Q: What does LAK give for lithium sulfide(11-20) in #194 (film 7.8 angstroms in thickness)?
A: The ionization energy is 5.4 eV.

Task: estimate the DFT-LDA result for a neutral Sn-on-Ca antisite in CaZn2Sn2 in P4/nmm (30-atom cell, from the pure elements) (remark: doubtful: it includes the strain energy of another functional's geometry).
Answer: formation enthalpy 2.5 eV

Task: estimate the DFT (r2SCAN) result for GdVO4 in I41/a.
Answer: max. atomic spin moment m_s 6.751 μ_B

Task: estimate the DFT (r2SCAN) result for BeZnCd2SeTe3 in Cm.
Answer: hole effective mass m_h* harmonically averaged over directions 0.294 m_e, Voigt–Reuss–Hill shear modulus 20.08 GPa, Young's modulus (Voigt–Reuss–Hill average) 52.90 GPa, E_mix (ref. BeZn3SeTe3 and BeCd3SeTe3, both Cm) 8.347 meV/atom, ν_H 0.317 and polycrystalline longitudinal sound velocity 3.686 km/s

Task: estimate the hybrid DFT (HSE06) result for Mo substituting for Cu in Cu2HgSnTe4 in I-42m (1 in 8) (remark: doubtful).
Answer: substitutional energy 2.9 eV

Q: What does HSE12 give for monoclinic zinc diarsenide(001) (film 3.9 angstroms in thickness) (remark: doubtful: it includes the strain energy of another functional's geometry)?
A: The surface energy is 0.5 J/m².

Q: What does r²SCAN+rVV10 give for Se7Ta2TeW2 in #6?
A: The near-Fermi-level density of states (DOS, window half-width ≈ 0.4 eV) is 0.421 states/eV per atom.

Task: estimate the r²SCAN+SOC result for AlIrLu(10-10) in #189 (film 17.9 angstroms in thickness) (remark: doubtful: it includes the strain energy of another functional's geometry).
Answer: surface energy 1.8 J/m²

Q: What does DFT (r2SCAN) give for a Cl_Se center (site 2 of 3) in AsSe5Y6 in #12 (1 of 15 replaced)?
A: The lattice parameter a is 7.064 Å, the unit-cell parameter b is 12.25 Å, the c is 7.072 Å, the average distance from the dopant site to its 6 nearest neighbors is 3.015 Å and the relative change in volume per atom is -0.261 %.

Q: What does DFT (r2SCAN) give for CuHfInS2Se in #11?
A: The cell volume per atom is 23 Å³ per atom.

Q: What does DFT (PBEsol) give for a (001)-oriented film of neodymium monotelluride (about 10 Å thick, with yttrium in place of the outermost neodymium)?
A: The average distance from each atom to its closest neighbor is 3.021 Å, the thickness between the outermost atoms is 6.600 Å and the nearest-neighbor distance between a substituted site and the rest of the film is 2.863 Å.

Q: What does DFT (PBEsol) give for AlCo2Ti2(100) in #127 (film 10.1 angstroms in thickness)?
A: The surface energy is 2.4 J/m².

Q: What does BEEF-vdW give for a two-dimensional crystal of Hf3S6Te4Zr2 in #8 (2-layer stack)?
A: The near-Fermi-level density of states (DOS, window half-width ≈ 0.2 eV) is 0.158 states/eV per atom.

Q: What does BLYP give for a neutral V_Ta center in C4Mo2TaW in #156 (relative to the pure elements, supercell of 32 atoms) (remark: doubtful: it includes the strain energy of another functional's geometry)?
A: The formation enthalpy is 3.1 eV.

Task: estimate the vdW-DF2 result for a neutral Sn_Ca center in Ca3CoIn3Sn2 in #189 (relative to the pure elements, supercell of 27 atoms) (remark: doubtful: it includes the strain energy of another functional's geometry).
Answer: formation enthalpy 1.7 eV

In experiments on bulk GeO2 (rutile, P42/mnm), the band gap is 4.6 eV.
Q: What does hybrid DFT (HSE06) give for the (001) surface of GeO2 in C2/m (10.5 Å film)?
A: The theoretical smallest valence-to-conduction band gap at the same k-point is 4.675 eV.